Calculated properties

Q: What does DFT-PBEsol give for the (010) surface plane of orthorhombic CdPb2SeTe2 (Imm2, orthorhombic) (6.2 Å film)?
A: The theoretical Eg is 0.46 eV.

Q: What does hybrid DFT (HSE06) give for the (100) surface of SrZnIn2Sn (I4mm) (7.1 Å film)?
A: The theoretical Eg is 0.00 eV.

Task: estimate the sX-LDA result for the (11-20) surface plane of trigonal AuLaAsH (P3m1, trigonal) (13.0 Å film).
Answer: theoretical Eg 0.31 eV

Q: What does revPBE0 give for orthorhombic BeHg2S3 (beryllium mercury sulfide) (Cmc2_1, orthorhombic)?
A: The theoretical Eg is 2.52 eV.

Task: estimate the hybrid DFT (HSE06) result for triclinic ordered Li0.5Na0.5PbBr2.5Cl0.5 (P1, triclinic).
Answer: theoretical Eg 4.02 eV

Q: What does PBEsol+DMFT give for Cr2Co3Ir3 (Fmmm)?
A: The theoretical Eg is 0.00 eV.

Task: estimate the hybrid DFT (HSE06) result for the (001) surface plane of orthorhombic WIr2Al8 intermetallic (Immm, orthorhombic) (16.5 Å film).
Answer: theoretical Eg 0.00 eV

Task: estimate the HISS result for the (010) surface plane of monoclinic Ag2AuGaF6 (silver gold gallium fluoride) (C2/m, monoclinic) (17.1 Å film).
Answer: theoretical Eg 3.92 eV

Q: What does hybrid DFT (HSE06) give for the (001) surface plane of monoclinic AgSbS2 (silver antimony disulfide) (P2/c, monoclinic) (10.8 Å film)?
A: The theoretical Eg is 2.11 eV.
In experiments on bulk AgSbS2 (phase not stated), the band gap is 1.73 eV.

Task: estimate the hybrid DFT (HSE06) result for a thin (100)-oriented layer of Ta4Cr intermetallic (about 7 Å thick ({210} on the underlying cubic axes), with Nb for the outermost Ta).
Answer: theoretical Eg 0.00 eV

Q: What does PBE0 give for orthorhombic SnGa4Sb2S (Fmm2, orthorhombic)?
A: The theoretical Eg is 0.61 eV.

Task: estimate the PBEsol+DMFT result for the (10-10) surface plane of hexagonal Mn3Cu4Ge2 (manganese copper germanide) (P-62m, hexagonal) (12.0 Å film).
Answer: theoretical Eg 0.00 eV

Q: What does DFT (LDA) give for tetragonal Ta3In intermetallic (P4/mmm, tetragonal)?
A: The theoretical Eg is 0.00 eV.

Q: What does hybrid DFT (HSE06) give for the (100) surface plane of monoclinic Fe4Pt2Pd2Ni intermetallic (C2/m, monoclinic) (10.7 Å film)?
A: The theoretical Eg is 0.00 eV.

Task: estimate the hybrid DFT (HSE06) result for the (11-20) surface plane of hexagonal CdCaPH (P6_3mc, hexagonal) (8.4 Å film).
Answer: theoretical Eg 2.31 eV

Task: estimate the DFT-PBEsol result for the (100) surface plane of alpha-divanadium pentoxide (Pmmn, orthorhombic) (7.1 Å film).
Answer: theoretical Eg 1.99 eV
As measured, bulk V2O5 (orthorhombic, Pmmn) has an optical gap of 2.2 eV (single crystal, optical absorption edge).

Q: What does DFT (r2SCAN) give for triclinic ordered Zn2MgIn0.25Ga0.75 (P-1, triclinic)?
A: The theoretical Eg is 0.00 eV.

Task: estimate the hybrid DFT (HSE06) result for the (110) surface plane of tetragonal Nb5Mo3 intermetallic (P4/mmm, tetragonal) (9.1 Å film).
Answer: theoretical Eg 0.00 eV

Q: What does DFT (LDA) give for triclinic ordered ZrIBr0.5Cl0.5 (P1, triclinic)?
A: The theoretical Eg is 0.30 eV.

Task: estimate the hybrid DFT (HSE06) result for tetragonal YFeIrSi2 (yttrium iron iridium silicide) (I-4m2, tetragonal).
Answer: theoretical Eg 0.00 eV

Task: estimate the HSE12s result for the (010) surface plane of monoclinic Zr2TiC2 (zirconium titanium carbide) (C2/m, monoclinic) (4.7 Å film).
Answer: theoretical Eg 0.00 eV

Task: estimate the DFT-PBEsol result for Hg4S2SeTe (Amm2).
Answer: theoretical Eg 0.00 eV

Task: estimate the HISS+SOC result for the (11-20) surface plane of rhombohedral SnPb3S3Se (R3m, rhombohedral) (8.4 Å film).
Answer: theoretical Eg 1.52 eV

Task: estimate the r²SCAN+D3(BJ)-ATM result for a two-dimensional (2D) nanosheet of monoclinic In2BiSb3Te9 (Cm, monoclinic) (2 layers).
Answer: theoretical Eg 0.25 eV

Q: What does hybrid DFT (HSE06) give for Zr5Al3 (I4/mcm)?
A: The theoretical Eg is 0.00 eV.

Q: What does hybrid DFT (HSE06) give for a thin (010)-oriented layer of ScZrZn2 intermetallic (about 14 Å thick ({110} on the underlying cubic axes), with Li for the outermost Sc)?
A: The theoretical Eg is 0.00 eV.

Task: estimate the hybrid DFT (HSE06) result for the (11-20) surface plane of hexagonal BaPt2In intermetallic (P6_3/mmc, hexagonal) (11.6 Å film).
Answer: theoretical Eg 0.00 eV

Task: estimate the DFT (r2SCAN) result for the (001) surface plane of orthorhombic PdNi2P (palladium nickel phosphide) (Cmcm, orthorhombic) (9.7 Å film).
Answer: theoretical Eg 0.00 eV

Task: estimate the HSE12+SOC result for the (010) surface plane of monoclinic ordered Sc0.75Ga0.25N (C2/m, monoclinic) (7.8 Å film).
Answer: theoretical Eg 2.14 eV

Task: estimate the hybrid DFT (HSE06) result for In3Al3GaP2As5 (Cm).
Answer: theoretical Eg 1.72 eV

Task: estimate the HISS result for Ba3Cu6Si2Ge (C2/m).
Answer: theoretical Eg 0.00 eV

Q: What does DFT (r2SCAN) give for monoclinic GaAl5N2P3As (Cm, monoclinic)?
A: The theoretical Eg is 0.57 eV.